First-principles data

SrCa2V2O8 [R-3] was studied in r2SCAN, where its specific heat at constant volume at 298 K equals 0.619 J/(g K).
Within r2SCAN, SiP2O7 (silicon pyrophosphate) [P63/m] is found to have a highest longitudinal-optic (LO) polar mode frequency of 1292 cm-1.
Within r2SCAN and r2SCAN+rVV10, Rh2Te4Zn [Fd-3m] is found to have a high-frequency dielectric constant of 18.2, an ionic permittivity of 0.69, a n of 4.27, a birefringence of 0.000, a sub-gap reflectivity R of 0.385 and a clamped-ion polarisability of 35.4 Å³ per formula unit.
MnO8P2Sr [P-3] (T/K = 300) was studied in r2SCAN+U, where its lattice component of thermal conductivity (κl) equals 2.8 W/(m K), its lattice contribution to thermal conductivity in the isotopically pure limit equals 2.8 W/(m K), its polycrystalline lattice thermal conductivity (100 nm grain size) equals 2.5 W/(m K), its lattice thermal diffusivity αL equals 1.2 mm²/s, its volumetric heat capacity at constant volume equals 2.31 MJ/(m³ K) and its anharmonic linewidth/frequency (heat-capacity-weighted, %) equals 3.4.
Within r2SCAN, CaCu5-type Ni5Y is found to have an Y root mean square displacement (1D RMSD) at 0 K of 0.040 angstrom and a Ni root mean square displacement (1D RMSD) at 0 K of 0.041 angstrom.
Within r2SCAN, Cs2O12SrV4 [P4/mmm] is found to have a maximum phonon wavenumber of 1036 cm-1, a highest longitudinal-optic mode frequency at the Brillouin zone centre of 1025 cm-1, a first moment of the normalized phonon density of states of 359 cm-1, a ΘD from the first moment of the phonon DOS of 688 K, a width of the largest phonon bandgap of 131 cm-1 and a zero-point energy of 66.7 meV atom⁻¹.
MnP-type molybdenum monoarsenide [Pnma] was studied in r2SCAN, where its formation enthalpy equals -0.27 eV per atom.
Within HSE06 with spin–orbit coupling, electrons in the conduction band of C2GaTi3 [P63/mmc] is found to have a Seebeck coefficient at 300 K and a carrier concentration of 1e+18 cm⁻³ of 8 uV/K, a Seebeck coefficient at 300 K and a carrier concentration of 1e+19 cm⁻³ of 8 uV/K, a Seebeck coefficient at 300 K and a carrier concentration of 1e+20 cm⁻³ of 8 uV/K and a Seebeck coefficient at 300 K and a carrier concentration of 1e+21 cm⁻³ of 8 uV/K.